First-principles data

diffusion of the interstitial H along the coincidence interface of Si-terminated NiSi2(111) with Ta-terminated WC-type TaN(0001), near-coincidence 7:12 cell, rotated through 10.9°, TaN layer under -1% and -1% in-plane strain by r²SCAN (remark: this method missed its lab check; an idealized interface) -> energy of the defect at the boundary minus that of the same defect in bulk NiSi2 -1.95 eV
diffusion of the interstitial C along the Σ5 (210)[001] symmetric tilt grain boundary in fluorite NiSi2 by RPBE (remark: not checked against measurements) -> energy of the defect at the boundary minus that of the same defect in bulk NiSi2 -2.45 eV
diffusion of the interstitial H along the coincidence interface of Si-terminated NiSi2(111) with Si-terminated 3C-SiC(111), near-coincidence 9:13 cell, rotated through 13.9°, SiC layer under 2.9% and 2.9% in-plane strain by r²SCAN (remark: this method missed its lab check; an idealized interface; some host atoms leave their sites in the lowest form) -> energy of the defect at the boundary minus that of the same defect in bulk NiSi2 -1.35 eV